First-principles data

r²SCAN predicts that ecandrewsite (TiZnO₃) (under uniaxial strain of +2.25% in the [0001] direction) has a cell volume per atom of 10.4 Å³ per atom.

PBEsol predicts that SnTlAgCl₆ [P312] has an average ε_∞ of 3.726 and a n_avg (long-wavelength limit, mean over directions) of 1.930.

r²SCAN predicts that NiFeHfSi₂ [I4̄m2] (under uniaxial strain of -1.6% in the [001] direction) has a lattice parameter a of 3.729 angstrom, a unit-cell parameter c of 9.474 angstrom, a density of 8.804 g cm⁻³, an average nearest-neighbour interatomic distance of 2.358 angstrom, a minimum distance from Si to its nearest neighbors of 2.228 angstrom and a longest Si–neighbour distance in the first coordination sphere of 2.296 angstrom.

PBEsol predicts that ZnCdMg₂Se₄ [P4̄2m] has an elastic stiffness constant C13 of 45.37 GPa, an elastic stiffness constant C33 of 65.43 GPa, an elastic stiffness constant C44 of 24.27 GPa, a Poisson's ratio from the Hill-averaged bulk and shear moduli of 0.351, a polycrystalline longitudinal elastic wave velocity v_l of 4.157 km/s and a transverse acoustic velocity v_T in polycrystalline form of 1.992 km/s.